Simulation summary

cubic iridium (Ir) (space group Fm-3m), freestanding (110) thin film (t = 2.32 nm), 17 monolayers, 300 K, transport along [1-10], projected onto atomic spheres / r2SCAN / share of the ballistic conductance (layer 7 from the top) 5.8 % / share of the ballistic conductance (layer 8 from the top) 5.6 % / share of the ballistic conductance (layer 9 from the top) 5.4 %
SiBrI* on Si-terminated TiSi2(021) (C49 phase, cell with a < c < b) / optB88-vdW//rev-vdW-DF2 (remark: the same calculation in rev-vdW-DF2 missed its lab check) / formation energy (against HBr(g), SiH4(g), HI(g) and H2(g)) -2.37 eV
Ga dangling bond (backed by two As and one O) with Si in place of the Ga near the interface of Al2O3 on cation-terminated In0.5Ga0.5As(001), 0.4 Å from interface 1 into the In0.5Ga0.5As, whose upper (001) face is cation-terminated and abuts Al2O3 / r2SCAN (remark: one site in one model; the defect moves or rebonds away from this site; the same calculation in HSE06 missed its lab check) / transition level above valence band of In0.5Ga0.5As (+1/0) 0.12 eV
Mn at the coincidence interface of Cu(111) with Al-terminated wurtzite AlN(0001), one solute atom per 0.72 nm², matched at 13:9 surface cells, rotated by 13.9°, AlN strained by -2.2% and -2.2% / RPBE (remark: not checked against measurements; an idealized interface, with no sites tried inside the AlN) / segregation energy from a substitutional site in bulk Cu (negative if bound) (most stable site) -0.07 eV
gas-phase ligand exchange WH2Cp2 + SiH2Cl2 → WHCp2Cl + SiH3Cl / PBE0-D3(BJ)//ωB97X-D3(BJ) (remark: not checked against measurements) / activation enthalpy at 298 K (from separated reactants, singlet path) 133.5 kJ/mol
single W atom on unsupported graphene with a six-carbon hole (one ring) functionalized with F, one per rim atom on all 6 rim atoms / r2SCAN+rVV10 (remark: this method missed its lab check; a lower state that displaces an atom of the sheet isn't counted) / binding energy (at its deepest site, against the free atom, positive if bound) 1.86 eV / energy relative to bulk W (at its deepest site) 6.50 eV / energy relative to an adatom on the pristine sheet (at its deepest site) -1.26 eV
rhombohedral indium gallium zinc oxide (ZnInGaO4) (space group R3m), point defect W(In), ordered structure, charge state +3, phonon-carrier scattering neglected, defect concentration 1×10²⁰ cm⁻³, directionally averaged / r2SCAN + T-matrix and Boltzmann transport (remark: this method missed its lab check on dopants that give free carriers; the defect's scattering is probably a little low; the change in the bonds probably reaches beyond the atoms calculated; the real, disordered material conducts heat much less well) / lattice thermal conductivity at 300 K (with only the defect's force-constant change) 16.8 W/(m K)
a regular O atom near the interface of amorphous HfO2 on amorphous InGaZn4O7, 1.0 Å into the amorphous HfO2 from interface 1, total charge +1, reaction: O-H → H on another O, sought towards the channel's middle / r2SCAN + transition-state theory with a kT/h prefactor (remark: one path at one site in one model; not checked against measurements) / log10 of the zero-point-corrected reverse rate per second (at 125 °C) 10.0 / log10 of the zero-point-corrected reverse rate per second (at 400 °C) 11.4
Cu (space group Fm-3m), Ga migration by the vacancy mechanism, path: the lowest for long-range travel, on Cu's site, paired with a vacancy of Cu / r2SCAN / migration barrier 0.82 eV
bare Cu(111) versus amorphous Si2N2O with 1.7 NH2, 3.4 OH and 3.4 NH per nm², initial uptake of HfCl4 after the inhibitor (dimethylamino)trimethylsilane (100 Pa; a full layer wherever it stays), precursor at 10 Pa / transition-state theory on rev-vdW-DF2//r2SCAN+rVV10 (no better than guessing on published processes) (remark: this method missed its lab check on sticking probabilities; first steps on ideal surfaces, not a film's selectivity; one patch of a glass that a learned potential made; the limits are for a further step that takes 1 s or no time; the slab has a lower form; this approach missed its lab check on selectivity; uptake on Si2N2O may be too low) / lower limit of log10 of the uptake rate on Cu(111) over that on Si2N2O (150 °C) 16.3 / lower limit of log10 of the uptake rate on Cu(111) over that on Si2N2O (250 °C) 11.2 / lower limit of log10 of the uptake rate on Cu(111) over that on Si2N2O (350 °C) 7.7 / upper limit of log10 of the uptake rate on Cu(111) over that on Si2N2O (150 °C) 25.1 / upper limit of log10 of the uptake rate on Cu(111) over that on Si2N2O (250 °C) 21.3 / upper limit of log10 of the uptake rate on Cu(111) over that on Si2N2O (350 °C) 18.7
O2 molecule at an interstitial site in amorphous InGaZnO with an In:Ga:Zn ratio of 2:1:1, site: beside a void, form at q = 0: triplet O2, metal bonds: none on the first O, Zn at 2.49 Å on the second O / HSE06 (remark: a learned potential made the glass; not checked against measurements, and a related check on crystals missed; one site in one model; includes a lasting rearrangement of the glass) / transition level below conduction band (0/-2) 0.37 eV / transition level below conduction band (-1/-2) 0.34 eV
interstitial Mo atom in hydrogenated amorphous carbon (a-C:H) containing 36 at.% H, averaged over cells with only the lowest-energy site of each counted / HSE06 on r2SCAN geometries (remark: not checked against measurements; the glass is a bond-switching model; charge or spin leaves the guest in some cells; inside a band) / transition level above valence band (+2/+1) -0.85 eV
SiO2 on Si0.75Ge0.25(001) coherently strained to Si, Si dangling bond (backed by two Si and one Ge, a centre of the Pb family) near the interface, 0.9 Å into the Si0.75Ge0.25 from interface 1, total charge 0, reaction: Si-H → bare Si + H on a nearby anion / RPBE (remark: one path at one site in one model; the same calculation in HSE06 missed its lab check) / forward barrier 1.77 eV / reverse barrier 0.03 eV / reaction energy (final less initial state) 1.74 eV
bare CoSi2(111), ending in a Si-Co-Si trilayer, surface Si atom (bonded to 3 Co and 2 Si, and to C of the adsorbate; 0.1 Å above the adsorbate-free surface's top heavy atom; one of 2 alike) beside intact adsorbed CpH, coverage 0.91 per nm² / r2SCAN on r2SCAN+rVV10 geometries / Bader charge of Si (ground state) 1.01 e / Bader charge of Si (with the core hole, counting its charge) -0.03 e
hydroxylated α-Al2O3 substrate, (0001) face, bridging OH site density 15.3 nm⁻², reaction O-H* + AlEt3 → O-AlEt2* + C2H6 (first ligand exchange), surface cell area 1.37 nm² / r2SCAN+rVV10 / H-C distance at the transition state (a bond that the reaction forms) 1.51 Å / Al-O distance at the transition state (a bond that the reaction forms) 1.78 Å / O-H distance at the transition state (a bond that the reaction breaks) 1.13 Å / Al-C distance at the transition state (a bond that the reaction breaks) 2.16 Å / lower bound on the transition state's imaginary frequency 521 cm-1
interstitial Cl in amorphous In-Ga-O with an In/Ga atomic ratio of 1/5, E_F = E_CBM, μ = ½E(Cl2) / HSE06 (relaxed in HSE06) (remark: a learned potential made the glass; not checked against measurements) / standard deviation over sites of the formation energy (charge -1) 0.39 eV
a-SiO2 (normal density, bond-switching model), one H2O molecule, guest at the saddle point in one glass model's migration bottleneck, inside a ring with 7 Si and 7 O members, centred 2.33 Å from the nearest atom before gas insertion, tightest contact H to O 1.80 Å / r2SCAN+rVV10 (remark: the glass is a bond-switching model) / harmonic wavenumber of the guest with the glass held still (7th highest mode) 250 cm-1 / harmonic wavenumber of the guest with the glass held still (8th highest mode) 210 cm-1
dissociative attachment process e + InCl2(OH) → Cl + InCl(OH)⁻ in the gas phase / ωB97M-V//ωB97X-D3(BJ) (remark: not checked against measurements) / thermochemical threshold energy at 0 K 0.79 eV
ZrO2:Ba (9.38 cat%) in the monoclinic P21/c phase with compensating V_O on 4.69% of sites, fully relaxed, single Zr29Ba3O61 SQS / r2SCAN+rVV10 (remark: not checked against measurements) / shortest edge of the pseudocubic cell 5.152 Å / middle edge of the pseudocubic cell 5.301 Å / longest edge of the pseudocubic cell 5.339 Å
orthorhombic Lu3Cu4Si4 (lutetium copper silicide) (space group Immm), r2SCAN-relaxed structure, a < b < c / HSE06 + Boltzmann transport with a constant mean free path (remark: the same calculation in r2SCAN missed its lab check; so anisotropic that a polycrystal's value can lie far from the mean) / apparent carrier density from the size of the mean Hall coefficient at 295 K 1.02 ×10²² cm⁻³ / Hall mobility at 295 K per nm of mean free path 2.14 cm²/(V s)
dissociation of adsorbed HfNBr into adsorbed HfN and Br on Hf/N-terminated HfN(100) / RPBE//rev-vdW-DF2 (remark: this method puts whole depositions too far uphill; the program warned about an electronic state) / reaction energy (each species adsorbed separately) 0.25 eV
dissociative attachment process e + TiCl(NH2)2 → Cl + Ti(NH2)2⁻ in the gas phase / PBE0-D3(BJ)//ωB97X-D3(BJ) (remark: not checked against measurements) / thermochemical threshold energy at 0 K 4.68 eV
gaseous Ti(NCO)4, name: tetrakis(isocyanato)titanium / binary-encounter-Bethe (BEB) theory on Hartree-Fock orbitals with an ωB97M-V threshold (remark: not checked against measurements; Hartree-Fock's electronic state may differ from DFT's) / peak total electron-impact ionization cross section 18.3 Å² / electron energy at the peak of the ionization cross section 96 eV
gaseous GaBr3(py), py: pyridine / PBE0-D3(BJ) / dipole moment 8.58 D / HOMO energy -7.69 eV / computed HOMO-LUMO gap 5.15 eV / zero-point energy 247.7 kJ/mol / standard entropy at 298 K 487 J/(mol K) / harmonic wavenumber of the strongest infrared band 315 cm-1